DFT (PBE) run on HfTiCSi (R3m) finished: N(E) within ~0.2 eV of E_F = 0.414 states/eV per atom, mean magnitude of the group velocity on the Fermi surface = 4.671 10⁵ m/s